DFT results

Crystal  System  Functional  Remark  Arrhenius E_des for intact molecular desorption at 250 °C [eV]  log10 of the desorption prefactor of the molecularly adsorbed species in s⁻¹ at 250 °C  Common logarithm of k_des in s⁻¹ for the molecularly adsorbed species leaving intact at 150 °C  Common logarithm of k_des in s⁻¹ for the molecularly adsorbed species leaving intact at 250 °C  Common logarithm of k_des in s⁻¹ for the molecularly adsorbed species leaving intact at 350 °C
clean c-TaN(100), distorted  tetrakis(dimethylamido)hafnium adsorbed on a full inhibitor layer of (dimethylamino)trimethylsilane (bound by SiMe3(NMe2) → SiC5H14N* + ½ H2; 1.9 per nm²), less one molecule per cell,, 1.54 nm² supercell  transition-state theory on r2SCAN+rVV10  not checked against measurements; the ideal slab's distortion is peculiar to this cell; with estimated vibrations  1.69  25.6  5.5  9.3  11.9